Computed values

| formula | symmetry | system | method | remark | result |
|---|---|---|---|---|---|
| Ta4NbC4 | #87 | neutral Ta vacancy, tantalum chemical potential at its upper limit | r²SCAN | ends as Nb on Ta's site, 4.5 Å from a vacancy of Nb | E_f 3.01 eV |
| V4MnRu | Cmmm | - | r²SCAN with spin–orbit coupling | - | MCA constant 0.17 MJ/m³ |
| P-3m1 ZrTe2(0001) on Pnnm Bi2O2S(021) | - | - | r²SCAN+rVV10 with HSE06 band edges | this method failed a lab check: a barrier's change between two metals on one substrate | n-SBH 0.75 eV |
| CaPtAuSb2 | P21/m | - | r²SCAN | - | electric field gradient (EFG) Vzz at platinum nuclei -9.65 ×10²¹ V/m²; EFG asymmetry parameter η at the Pt site 0.39 |
| Ag2GaBSe4 | #82 | - | r²SCAN | - | one-dimensional rms displacement of Ag atoms at 298 K 0.172 Å; one-dimensional rms displacement of Ga atoms at 298 K 0.107 Å; one-dimensional rms displacement of B atoms at 298 K 0.102 Å; one-dimensional rms displacement of Se atoms at 298 K 0.113 Å |
| FeInZrS3 | #63 | - | HSE | - | theoretical band-gap energy 0.34 eV |
| yttrium dodecaboride–InGaAs2(110) interface | - | - | r²SCAN with HSE06 band edges | this method failed its lab check | n-SBH -0.22 eV |
| LaCo | #166 | - | r²SCAN | - | Curie temperature TC 1270 K |
| V2Cr2Al | #166 | - | r²SCAN with spin–orbit coupling | - | orbital contribution to the Cr magnetic moment with spins oriented along the c axis -0.007 μ_B; m_orb(Cr) for M ∥ a -0.013 μ_B |
| MnRhIr2 | #123 | - | r²SCAN | - | electric field gradient (EFG) Vzz at manganese nuclei 1.17 ×10²¹ V/m²; electric field gradient (EFG) Vzz at rhodium nuclei -1.29 ×10²¹ V/m² |
| La2HfPt3Ge4 | #115 | - | r²SCAN | - | electric field gradient (EFG) Vzz at hafnium nuclei 2.06 ×10²¹ V/m² |
| ZrP2S6 | #84 | - | r²SCAN with spin–orbit coupling | - | intrinsic Seebeck coefficient at 900 K 55 μV K⁻¹ |
| Sr3Pd2Cu2Ge4 | #71 | - | r²SCAN | - | light transmittance τv of a 10 nm layer 41 % |
| BaMgAsF | #129 | - | r²SCAN with spin–orbit coupling | - | Seebeck coefficient Sa of the undoped material at 900 K -340 μV K⁻¹; intrinsic Scc(900 K) -1124 μV K⁻¹ |
| BaPt2Zn3 | #191 | - | r²SCAN | - | electric field gradient (EFG) Vzz at platinum nuclei -0.67 ×10²¹ V/m²; EFG asymmetry parameter η at the Pt site 0.00 |
| La3IrAl3Ge2 | #189 | - | r²SCAN | - | absolute value of the nuclear quadrupole coupling constant of iridium 16.3 MHz; highest NQR transition frequency for Ir 8.17 MHz |
| film of Bi2GeTe4(0001) on lanthanum nitride (100) | - | - | r²SCAN+rVV10 with HSE06 band edges | - | conduction band offset ΔEc (positive if lower in LaN) -0.66 eV |
| BiTaO4 | Pnna | Cr on Ta's site, in the growth that favours it most | r²SCAN with HSE06 band edges | - | E_form (EF at midgap) 1.00 eV |
| La6Au2CN | #14 | - | r²SCAN | - | electric field gradient (EFG) Vzz at gold nuclei 6.20 ×10²¹ V/m²; EFG asymmetry parameter η at the Au site 0.17; absolute value of the nuclear quadrupole coupling constant of gold 82.0 MHz; highest NQR transition frequency for Au 41.2 MHz |
| ZrCuSiAs | P4/nmm | holes | HSE06 with spin–orbit coupling | - | S at carrier concentration 1e+18 cm⁻³ and T = 300 K -6 μV K⁻¹; S at carrier concentration 1e+19 cm⁻³ and T = 300 K -6 μV K⁻¹; S at carrier concentration 1e+20 cm⁻³ and T = 300 K -6 μV K⁻¹; S at carrier concentration 1e+21 cm⁻³ and T = 300 K -13 μV K⁻¹ |
| ε-silver vanadium oxide | #12 | C atom occupying an O lattice site, 4i site at (0.32, 0, 0.36), in equilibrium with the host's decomposition products | r²SCAN with HSE06 band edges | further charges may be stable | formation energy (charge +4, Fermi level at VBM) -0.32 eV; formation energy (charge +3, Fermi level at VBM) 0.94 eV |
| EuOsIrSi2 | #119 | - | r²SCAN | - | absolute value of the nuclear quadrupole coupling constant of osmium 224 MHz; highest NQR transition frequency for Os 112 MHz; electric field gradient (EFG) Vzz at iridium nuclei 15.2 ×10²¹ V/m²; EFG asymmetry parameter η at the Ir site 0.00; absolute value of the nuclear quadrupole coupling constant of iridium 301 MHz; highest NQR transition frequency for Ir 150 MHz |
| rhombohedral perovskite lanthanum aluminum oxide | - | Hf–N complex (Hf_Al–N_O) | PBE0 | - | transition level (0/+2) above Ev 1.78 eV |
| Rb3EuV2O8 | #164 | - | r²SCAN | - | average QTAIM atomic volume of Rb 25.7 Å^3; average QTAIM atomic volume of Eu 15.2 Å^3; average QTAIM atomic volume of V 7.5 Å^3; average QTAIM atomic volume of O 17.8 Å^3 |